First-principles data

Crystal, Case, Theory, B-Ge distance at the transition state (a bond that the reaction forms) [Å], Cl-Ge distance at the transition state (a bond that the reaction forms) [Å], B-Cl distance at the transition state (a bond that the reaction breaks) [Å], Lower bound on the transition state's imaginary frequency [cm-1]
adatom-reconstructed clean Ge(111)-2×2, "reaction BCl3(g) → BCl2* + Cl* (dissociative adsorption; BCl2 goes to the Ge rest atom and Cl to the Ge adatom) at an adatom and the nearest rest atom (bare Ge and bare Ge), 1.66 nm² cell", r2SCAN+rVV10, 2.08, 2.36, 2.47, 157